ordered W0.5Mo0.5O3 in No. 11, -2% axial strain in the [001] direction | rev-vdW-DF2 | hole mass (harmonic mean over directions) 1.769 m_e | energy relative to the unstrained cell 0.810 meV/atom | uniaxial stress, positive in tension -0.594 GPa
NaLiY2Se4 in No. 8 | PBEsol | hole mass (harmonic mean over directions) 0.378 m_e